According to B2GP-PLYP-D3(BJ)//ωB97X-D3(BJ), the reaction CF(g) → C(g) + F(g) (remark: not checked against measurements) has a bond cleavage energy at 0 K of 5.59 eV. According to DD-r²SCAN, Pd on Hf's site in monoclinic HfO2 [P21/c] (net spin 1 μB at charge +1 and 0 μB at charge 0) (remark: the host also self-traps holes; such values missed their lab check) has a Franck-Condon photoionization energy for hole release from charge +1 of 2.09 eV. At the transition-state theory on r²SCAN+rVV10 level, the reaction MoO2Cl2 → MoO2Cl* + Cl* at a full inhibitor layer of 3-hexyne (bound by hexyne → C6H9* + ½ H2; 3.0 per nm²) on clean Pt(111) surface (1.67 nm² cell, gas at 10 Pa) (remark: not checked against measurements; an unconfirmed saddle; with estimated vibrations) shows an Ea(from adsorbed state, 400 °C) in the Arrhenius rate law of 2.08 eV, a log10(ν / s⁻¹) of the reaction out of the adsorbed state at 400 °C of 12.3, a log10(k/s⁻¹) from the adsorbed state at 400 °C of -3.3, a log10 of the reverse rate constant in s⁻¹ at 400 °C of 9.3 and a log10 of forward reaction events per site per second at 400 °C, disregarding the reverse reaction of -11.2. According to r²SCAN with spin–orbit coupling + Boltzmann transport with a constant mean free path, GaNiY [Pnma] (r2SCAN structure, axes b < a < c) (remark: the same calculation in r2SCAN missed its lab check; a component's sign depends on the scattering that is assumed) has an ordinary Hall effect (OHE) coefficient in a weak a-axis magnetic field at 295 K (negative for electrons) of -1.76 ×10⁻¹⁰ m³/C, a weak-field ordinary Hall coefficient at 295 K with the magnetic field along the b axis of -6.17 ×10⁻¹⁰ m³/C, an ordinary weak-field Hall coefficient at 295 K with the field along the c axis (negative for electron-like carriers) of -0.618 ×10⁻¹⁰ m³/C and an orientation-averaged normal Hall coefficient at 295 K (low field, negative for n-type conduction) of -2.85 ×10⁻¹⁰ m³/C. According to DFT-r2SCAN, the point defect Ir_i in alpha-quartz SiO2 [P3_221] (in its lowest form at each charge) (remark: the supercell may bias an open shell's anisotropy; not checked against measurements) has a P_min (q = +2, EF at VBM), lowest principal value of the elastic dipole tensor Pij (P > 0 for expansion) of -2.9 eV, an elastic dipole tensor, middle principal component, q = +2, EF at VBM, positive if the defect expands the lattice of 4.1 eV and a maximum eigenvalue of the elastic dipole tensor Pij for q = +2 and EF = E_VBM (positive = expansive) of 6.6 eV. At the r²SCAN with HSE06 band edges level, the point defect Nb_Bi in orthorhombic Ta2Bi2SrO9 [Cmc2_1] (in the growth that favours it most, with chemical potentials relative to the elements of -4.82 eV for Nb and 0 eV for Bi) (remark: not checked against measurements) shows an energy of formation for net charge +2 with the electron chemical potential at the VBM of -3.55 eV and a formation energy (EF = Eg/2) of 0.21 eV. At the PBE0-D3(BJ)//ωB97X-D3(BJ) level, the gas-phase DEA reaction GeF2(NH2)2 + e⁻ → GeF(NH2)2 + F⁻ (remark: not checked against measurements) shows a thermodynamic threshold (T = 0 K) of 2.17 eV. According to harmonic transition-state theory on r²SCAN+rVV10//rev-vdW-DF2, the reaction Ru(Me-amd)2(CO)2* + H* → Ru(Me-amd)(CO)2* + HMe-amd* on Ru(0001) (HMe-amd: N,N'-dimethylacetamidine, Me-amd: N,N'-dimethylacetamidinate) (remark: the same calculation in rev-vdW-DF2 missed its lab check on barriers; the saddle is only one stage's, and another may be higher; DFT didn't follow the whole path) has a log10 of the site-normalized forward rate constant in s⁻¹ at unit coverages, 200 °C of 5.3, a log10 of the site-normalized forward rate constant in s⁻¹ at unit coverages, 300 °C of 6.8, a log10 of the site-normalized forward rate constant in s⁻¹ at unit coverages, 400 °C of 7.9 and a log10(k_rev/s⁻¹) at 300 °C, per site at unit coverages of -3.0.